We ran LAK + Boltzmann transport on thin melt-quenched Ti cap on face-centered cubic Rh(100) (26×10¹⁸ atoms/m² layer, arithmetic mean of 2 samples, lateral supercell area 116 Å²) (remark: the same calculation in r2SCAN missed its lab check; a learned potential made the layer; so thin a layer can crystallize, which makes the result depend on the cell; the samples are probably one ordered structure) and found that its 1 − p, with p the Fuchs specularity parameter (0 for specular reflection) is 0.694 and its resistivity size-effect coefficient per surface, Δρ × t, thick-film limit is 4.58 μΩ cm nm.

When wurtzite-structure Al<sub>0.67</sub>Sc<sub>0.33</sub>N with 4.17% of its cation sites occupied by In (no applied stress, one SQS realization with cell contents Al<sub>30</sub>Sc<sub>16</sub>In<sub>2</sub>N<sub>48</sub>) is calculated with r2SCAN+rVV10, the static dielectric tensor component ε<sub>11</sub> = ε<sub>22</sub> at constant strain (3 ∥ c) is 9.55 and the static dielectric constant along c at fixed strain is 13.03.